Simulation summary

Formula  System  Theory  Remark  Share of the named motion in the band [%]
α-cristobalite SiO2(101) with 4.9 single silanols per nm²  band of the rock of CH3 bonded to N (mixed with the antisymmetric N-C stretch of CH3 bonded to N; torsion of OH bonded to Si; the 2nd highest in wavenumber of 3 such; 8 modes per cell) at the reacting site after the step Zr-O-H* + Hf(NMe2)4 → Zr-O-Hf(NMe2)3* + HNMe2 (earlier: ZrCl4 binds at O-H and loses Cl as HCl, then H2O replaces the grafted group's Cl with OH, releasing HCl (three times)), 1.6 nm² cell  r²SCAN+rVV10  the product may have lower forms  76